[DFT (r2SCAN)] La₆Zn₅Ga (Cmmm): calculated band gap = 0.00 eV
[DFT (r2SCAN)] Ca₂NbN₃ (C2/c): Pugh's ratio B/G = 2.31, longitudinal sound velocity = 7.11 km/s, transverse speed of sound = 3.72 km/s, Debye velocity = 4.17 km/s, ΘD = 499 K, minimum lattice thermal conductivity = 1.3 W/mK
[DFT (r2SCAN)] Nb₂VTe₄ (C2/m): mean atomic volume = 24.4 A^3/atom
[r²SCAN+rVV10] CdBiSb (P3m1): 400–700 nm absorption cross section per volume of a sphere in water in the small-particle limit = 8.3 μm²/μm³, 700–1350 nm absorption cross section per volume of a sphere in water in the small-particle limit = 1.9 μm²/μm³
[DFT (r2SCAN)] SrRhGa₂ (Cmcm): B0 = 62 GPa
[r²SCAN+rVV10] C₁₀H₁₂AgF₃N₂O₂ (P-1): Pugh's ratio B/G = 3.34, longitudinal sound velocity = 3.60 km/s, transverse speed of sound = 1.66 km/s, Debye velocity = 1.88 km/s, ΘD = 266 K, minimum lattice thermal conductivity = 0.87 W/mK
[DFT (r2SCAN)] Fr₂SnI₆ (Fm-3m): r2SCAN gap without SOC = 0.35 eV
[r²SCAN+rVV10] Cs₂ReI₂Br₄ (I4/mmm): principal EFG component Vzz at the Cs site = 1.26 ×10²¹ V/m², asymmetry parameter of the electric field gradient at Cs = 0.00, Cs quadrupolar coupling magnitude = 0.104 MHz, highest ν_NQR(Cs) = 0.022 MHz, principal EFG component Vzz at the Re site = 3.33 ×10²¹ V/m², asymmetry parameter of the electric field gradient at Re = 0.00
[r²SCAN shifted to the HSE06 gap] PbCrSeO₆ (C2): calculated energy difference ΔE (absorption onset minus band gap) = 0.06 eV, lowest photon energy with direct absorption coefficient α_dir ≥ 10 μm⁻¹ = 2.05 eV, direct optical absorption coefficient α at λ = 589 nm = 13 per μm, η_max of an ideal 0.5 μm thick solar cell (direct transitions only) = 20.6 %
[DFT (r2SCAN)] Mg₁₈Al₁₁ (Cm): plasma energy = 4.32 eV, root-mean-square Fermi velocity = 6.67 ×10⁵ m/s, ρ0 × λ = 19.1 ×10⁻¹⁶ Ω m², lowest plasma frequency ωp = 4.22 eV, largest intraband plasma frequency = 4.41 eV, ρλ along the most favorable axis = 18.5 ×10⁻¹⁶ Ω m²
[hybrid DFT (HSE06)] Ag₆SiO₄(SeO₄) (I4₁/amd): calculated band gap = 0.81 eV
[r²SCAN+rVV10] Ta3WSe8 (Cm): stiffness matrix element C46 = -10.4 GPa